DFT results

[r2SCAN+rVV10] amorphous SiO2 with 4.1 OH per nm², band of the antisymmetric C-H stretch of CH3 bonded to C (6 modes per cell) at the reacting site after the step O-H* + Hf(NEtMe)4 → O-Hf(NEtMe)3* + HNEtMe, 1.5 nm² cell (remark: not checked against measurements; one small patch, and a learned potential made the glass; the product may have lower forms): infrared intensity I⊥ (per cell, field perpendicular to the surface plane) = 43 km/mol
[rev-vdW-DF2] β-Si₃N₄(0001) with NH₂ and NH coverages of 6.0 and 6.0 nm⁻², band of the twist of NH2 bonded to two Si (one mode per cell) at the reacting site after the step N-MoCl4* + NH3 → N-MoCl3(NH2)* + HCl (earlier: MoCl5 binds at N-H and loses Cl as HCl; one surface proton had also moved), cell area 1.5 nm² (remark: not checked against measurements; the product may have lower forms): infrared intensity I⊥ (per cell, field perpendicular to the surface plane) = 0.9 km/mol